Calculated properties

1. tetragonal Ir2PtSc3 [P4/mmm]: r²SCAN Ir-site Vzz 9.09 ×10²¹ V/m², η of the EFG at Ir 0.00, Ir quadrupolar coupling constant CQ (absolute value) 179 MHz, position of the highest-frequency peak in the iridium NQR spectrum 89.7 MHz